Calculated properties

According to PBEsol, Au2HPS4 (P1) has a volume of 21.7 A^3/atom.
According to r2SCAN, NiPd5Ta4 (Cmmm) has a density of 14.10 g/cc, an average nearest-neighbor distance of 2.776 angstrom, a unit-cell parameter a of 3.969 angstrom, a unit-cell parameter b of 19.65 angstrom, a cell parameter along the c axis of 3.970 angstrom and a mean Ni-site bond distance (CN = 12) of 2.783 angstrom.
According to mBEEF, H5IrSr2 (I4mm) has a calculated Eg^dir of 0.896 eV.
According to PBEsol, CuS3SrY (Cmcm) has a harmonic mean of the directional hole effective masses of 0.572 m0.
According to TASK, MgAl2SnO6 (R3) has a harmonic mean of the directional hole effective masses of 1.956 m0.
According to MS1, Ag2S2Sr (P-3m1) has a harmonic mean of the directional hole effective masses of 0.463 m0.
At the LDA level, CoFe2Ga (F-43m) shows a magnetic moment of 1.31 μ_B/atom. Experiment gives CoFe2Ga (L2_1, Fm-3m) a saturation moment per atom of 1.27 μB.
According to PET-MAD-S 1.6 (machine-learned potential), germanium carbide (GeC) (Imm2) has a volume of 12.1 A^3/atom.
According to PET-OMat-S (machine-learned potential), AuAlSiSe4 (I-4) has a bulk modulus K of 35 GPa.
At the HSE06 level, GaMgScZn (Pmmm) shows a volume of 18.3 A^3/atom.
At the PBEsol level, In3SbSe2 (I4/mmm) (remark: without LO-TO splitting) shows a highest optical phonon frequency at Γ of 153 cm-1.
According to PET-OMat-S (machine-learned potential), Al3Ge2PdZr3 (P-62m) (remark: without LO-TO splitting) has a highest optical phonon frequency at Γ of 326 cm-1.